{"compound": "low-density amorphous InGaZnO4 (5.24 g/cm³)", "system": "In atom (neighbours O at 2.12, 2.12, 2.15, 2.16 and 2.23 Å; nearest metal Zn at 3.19 Å; 3.91 Å from the defect) at an O vacancy holding one H (charge 0; as H on metal; the missing O was bonded to 1 In and 2 Zn; nearest metals Zn at 1.8 Å, In at 1.9 Å, Zn at 2.1 Å, Zn at 2.5 Å and Zn at 3.2 Å)", "method": "HSE06 on r2SCAN geometries", "remark": "not checked against measurements; a learned potential made the glass; this method's Ga and In couplings were 30 to 70% too small in two measured radicals; the isotropic part lacks core polarization; this form is never the stable one in HSE06", "isotropic ¹¹⁵In hyperfine coupling [MHz]": 62.4, "principal ¹¹⁵In hyperfine value (smallest in size) [MHz]": 60.4, "principal ¹¹⁵In hyperfine value (middle in size) [MHz]": 60.6, "principal ¹¹⁵In hyperfine value (largest in size) [MHz]": 66.1}